Computed values

[transition-state theory on rev-vdW-DF2//r²SCAN+rVV10 (no better than guessing on published processes)] W(110) (clean) vs. a-SiO₂ (4.1 OH nm⁻²), initial uptake of (cyclopentadienyl)tris(dimethylamido)hafnium after the inhibitor pyrrole (100 Pa; a layer with a one-molecule gap in each cell wherever it stays), precursor pressure at the surface 10 Pa (remark: this method missed its lab check on sticking probabilities; first steps on ideal surfaces, not a film's selectivity; one patch of a glass that a learned potential made; the slab has a lower form; this approach missed its lab check on selectivity; uptake on SiO2 is rough; uptake on W(110) is rough): log10(R_W(110)/R_SiO₂) for uptake at 150 °C = -8.3, log10(R_W(110)/R_SiO₂) for uptake at 250 °C = -8.8, log10(R_W(110)/R_SiO₂) for uptake at 350 °C = -9.1